According to r2SCAN+rVV10, C9H16N2O3 (No. 2) has a N 2p orbital occupancy per atom of 3.0 and an occupied N 2p band centre relative to the VBM of -6.13 eV.

According to r2SCAN+rVV10, As2 Ba6 N1 Se1 (No. 14) has a N 2p orbital occupancy per atom of 4.8, a DOS-weighted average of E − EF over occupied N 2p states of -1.89 eV, a Se 4p orbital occupancy per atom of 5.3 and a DOS-weighted average of E − EF over occupied Se 4p states of -3.51 eV.